DFT results

- ZnSb₂O₆(100) with an Ag(100) overlayer: r²SCAN+rVV10 shortest distance across 2.22 Å, interface dipole -2.21 eV
- BaS(100) with an AuZn(100) overlayer: r²SCAN+rVV10 shortest distance across 2.62 Å, interface dipole 2.24 eV